Computed values

We ran HSE06@PBE on Ga7AlP8 (P-4m2) (-2.4% biaxial strain in the (001) plane) and found that its theoretical direct band gap is 2.327 eV.